Calculated properties

DFT-HSE06 predicts that Fe substituting for Mn in Y2ZnMnO6 in C2/m (1 in 4) has a calculated width of the largest electronic gap close to EF of 1.797 eV, a calculated gap between the highest occupied and lowest unoccupied levels of 1.797 eV, a total spin moment per cell of 13 μ_B and a largest atomic spin magnetic moment of 3.427 μ_B.
DFT-PBEsol gives substitutional Bi on the Hg site (Bi_Hg) in HgZn2Se3 in Cc (1 out of 6) a calculated width of the largest electronic gap close to EF of 0.583 eV and a calculated gap between the highest occupied and lowest unoccupied levels of 0.000 eV.
PBEsol+D3(BJ) gives Lu substituting for Ba (8-fold site) in Ba3SiO5 in I4/mcm (1 in 12) a calculated width of the largest electronic gap close to EF of 2.393 eV and a calculated gap between the highest occupied and lowest unoccupied levels of 0.226 eV.
DFT-PBEsol predicts that substitutional Hg on the Ag site (Hg_Ag) (5-fold site) in Ag6SiSO8 in I41/amd (1 out of 12) has a calculated width of the largest electronic gap close to EF of 0.364 eV and a calculated gap between the highest occupied and lowest unoccupied levels of 0.000 eV.
DFT-HSE06 gives substitutional Mn on the Ti site (Mn_Ti) in ilmenite-type NiTiO3 (with 25% manganese) (remark: not the ground state) a calculated width of the largest electronic gap close to EF of 3.506 eV, a calculated gap between the highest occupied and lowest unoccupied levels of 3.506 eV and a total spin moment per cell of 11 μ_B.
DFT (LDA) gives Ga2PbBr6 in R3 a calculated width of the largest electronic gap close to EF of 2.255 eV and a calculated gap between the highest occupied and lowest unoccupied levels of 2.255 eV.
DD-PBE0 predicts that a neutral vacancy on the O sublattice (V_O) in CaBi2O6 in P-31m (27 atoms per supercell) has a calculated width of the largest electronic gap close to EF of 2.549 eV and a calculated gap between the highest occupied and lowest unoccupied levels of 2.549 eV.
GW (G₀W₀@r²SCAN) predicts that AgHg2AlSe4 in I-42m has a calculated width of the largest electronic gap close to EF of 0.562 eV and a calculated gap between the highest occupied and lowest unoccupied levels of 0.562 eV.
DFT-HSE06 predicts that substitutional Bi on the Zn site (Bi_Zn) in spinel ZnGa2O4 in Fd-3m (1 out of 4) has a calculated width of the largest electronic gap close to EF of 2.677 eV and a calculated gap between the highest occupied and lowest unoccupied levels of 0.000 eV.
DFT-PBEsol predicts that a neutral As vacancy in IrAsTe in P213 (48-atom cell) has a calculated width of the largest electronic gap close to EF of 0.349 eV and a calculated gap between the highest occupied and lowest unoccupied levels of 0.000 eV.
DSH predicts that Al substituting for B (site 2 of 2) in Ca4LuB3O10 in Cm (1 in 6) has a calculated width of the largest electronic gap close to EF of 7.741 eV and a calculated gap between the highest occupied and lowest unoccupied levels of 7.741 eV.
DFT-r2SCAN predicts that substitutional Se on the O site (Se_O) (site 1 of 2) in SiO2 in Ibam (with 2.08% selenium) (remark: doubtful: the cell isn't fully relaxed) has a calculated width of the largest electronic gap close to EF of 4.686 eV and a calculated gap between the highest occupied and lowest unoccupied levels of 4.686 eV. When undoped SiO2 (quartz, P3121) is measured, the band gap is 9.0 eV (approximate).
DFT-HSE06 gives Se substituting for Ga in wurtzite GaN in P63mc (1 in 18) a calculated width of the largest electronic gap close to EF of 1.336 eV, a calculated gap between the highest occupied and lowest unoccupied levels of 1.336 eV, a total spin moment per cell of 1 μ_B and a largest atomic spin magnetic moment of 0.377 μ_B. Experiment gives undoped GaN (P63mc) a band gap of 3.39 eV (bulk).
DFT-r2SCAN gives substitutional Bi on the S site (Bi_S) (3-fold site) in a sheet of Sc2S3 (1 out of 21) a calculated width of the largest electronic gap close to EF of 0.729 eV and a calculated gap between the highest occupied and lowest unoccupied levels of 0.000 eV.
r²SCAN+rVV10 gives Fe substituting for Tc in TcCl3 in R-3m (1 in 6) (remark: doubtful: the cells may be in different spin or electronic states, so their differences needn't come from the stated change) a calculated width of the largest electronic gap close to EF of 0.330 eV and a calculated gap between the highest occupied and lowest unoccupied levels of 0.330 eV.
optB86b-vdW gives substitutional Nb on the W site (Nb_W) in K2WO3S in P-1 (1 out of 4) a calculated width of the largest electronic gap close to EF of 2.517 eV and a calculated gap between the highest occupied and lowest unoccupied levels of 0.663 eV.
DFT-HSE06 predicts that Hg2Zn3Te5 in Cm has a calculated width of the largest electronic gap close to EF of 1.123 eV and a calculated gap between the highest occupied and lowest unoccupied levels of 1.123 eV.
DFT-PBEsol gives substitutional Ga on the Hg site (Ga_Hg) in HgWO4 in C2/c (1 out of 4) a calculated width of the largest electronic gap close to EF of 2.199 eV and a calculated gap between the highest occupied and lowest unoccupied levels of 0.000 eV.
DFT-HSE06 predicts that Ca8Ta8SO27 in Pmm2 has a calculated width of the largest electronic gap close to EF of 3.216 eV and a calculated gap between the highest occupied and lowest unoccupied levels of 3.216 eV.
DFT-r2SCAN gives substitutional Nb on the Cd site (Nb_Cd) in wurtzite CdSe in P63mc (with 5.56% niobium) (remark: doubtful: the moment doesn't fit the electron count, so bands are partly filled on this k-mesh) a calculated width of the largest electronic gap close to EF of 1.092 eV and a calculated gap between the highest occupied and lowest unoccupied levels of 0.000 eV. In the lab, undoped CdSe (P63mc) shows a band gap of 1.8 eV (0 K).
DFT-HSE06 predicts that a neutral Cu-on-In antisite (Cu_In) in Cu2BiInSe4 in I-42m (32 atoms per supercell) (remark: doubtful: the run may have ended in a false, metastable or unconverged electronic or spin state) has a calculated width of the largest electronic gap close to EF of 1.006 eV and a calculated gap between the highest occupied and lowest unoccupied levels of 0.000 eV.
HSEsol predicts that Fr2GeP2 in Ibam has a calculated width of the largest electronic gap close to EF of 1.718 eV, a calculated gap between the highest occupied and lowest unoccupied levels of 1.718 eV, a G_Hill of 8.68 GPa, an E_Hill of 22.68 GPa and a ν_VRH of 0.307.
DD-r²SCANH predicts that substitutional Sb on the Y site (Sb_Y) in scheelite YNbO4 (1 out of 8) (remark: doubtful: the cell's symmetry or starting geometry may have kept it from a lower structure) has a calculated width of the largest electronic gap close to EF of 4.969 eV and a calculated gap between the highest occupied and lowest unoccupied levels of 4.969 eV. Experiment gives undoped YNbO4 (C2/c) an optical gap of 4.3 eV (luminescence excitation spectrum).
CAM-B3LYP predicts that MgHg6Te7 in Cm has a calculated width of the largest electronic gap close to EF of 2.295 eV and a calculated gap between the highest occupied and lowest unoccupied levels of 2.295 eV.
DD-r²SCANH predicts that scheelite-type SrMoO4 has a calculated width of the largest electronic gap close to EF of 6.441 eV and a calculated gap between the highest occupied and lowest unoccupied levels of 6.441 eV.
DFT-r2SCAN predicts that a neutral vacancy on the Y sublattice (V_Y) (site 2 of 2) in Y3Sc4N7 in R-3m (42 atoms per supercell) (remark: doubtful: the moment doesn't fit the electron count, so bands are partly filled on this k-mesh) has a calculated width of the largest electronic gap close to EF of 0.716 eV and a calculated gap between the highest occupied and lowest unoccupied levels of 0.000 eV.
r²SCAN0 gives substitutional Sc on the Sb site (Sc_Sb) in rhombohedral Sb2Te3 (1 out of 14) a calculated width of the largest electronic gap close to EF of 1.601 eV and a calculated gap between the highest occupied and lowest unoccupied levels of 1.601 eV. As measured, undoped Sb2Te3 (tetradymite, R-3m) has a band gap of 0.3 eV (298 K).
AM05 predicts that substitutional Sb on the Pb site (Sb_Pb) (site 2 of 3) in Pb6STe5 in P-3m1 (1 out of 24) has a calculated width of the largest electronic gap close to EF of 0.630 eV and a calculated gap between the highest occupied and lowest unoccupied levels of 0.000 eV.
evGW0@r²SCAN predicts that Sb substituting for Si in Cu2ZnSiS4 in Pmn21 (1 in 4) has a calculated width of the largest electronic gap close to EF of 1.045 eV and a calculated gap between the highest occupied and lowest unoccupied levels of 0.663 eV. Experiment gives undoped Cu2ZnSiS4 (orthorhombic, wurtzite-derived, Pmn21) a band gap of 2.94 eV.
DFT-HSE06 gives substitutional Sb on the Te site (Sb_Te) (next to 2 Cd and 2 Zn) in CdZn3STe3 in Pmm2 (1 out of 12) (remark: doubtful) a calculated width of the largest electronic gap close to EF of 0.409 eV and a total spin moment per cell of 1 μ_B.
DFT-HSE06 predicts that substitutional B on the Ge site (B_Ge) (5-fold site) in post-titanite CaGe2O5 (1 out of 8) (remark: doubtful) has a calculated width of the largest electronic gap close to EF of 2.009 eV.
DFT-HSE06 predicts that a neutral vacancy on the Ta sublattice (V_Ta) in BaTa2O6 in P4/mmm (36 atoms per supercell) has a calculated width of the largest electronic gap close to EF of 1.450 eV and a calculated gap between the highest occupied and lowest unoccupied levels of 0.000 eV. As measured, undoped BaTa2O6 (orthorhombic) has a band gap of 4.1 eV.